Computed values

Q: What does rSCAN give for ordered Rb₀.₅K₀.₅F (P4/mmm)?
A: The energy of mixing from KF and RbF in the Fm-3m structure is 16.26 meV/atom.